Si diffusion in the Σ9 symmetric tilt grain boundary of fcc Rh with (221) boundary plane and [1-10] tilt axis by DFT (PBEsol) (remark: the same calculation in r2SCAN missed its lab check) => migration energy of the substitutional silicon–rhodium vacancy complex along [1-10] 0.80 eV, migration energy of the substitutional silicon–rhodium vacancy complex along [11-4] 1.62 eV, Si interstitial(cy) migration barrier along [1-10] 0.86 eV, Si interstitial(cy) migration barrier along [11-4] 2.88 eV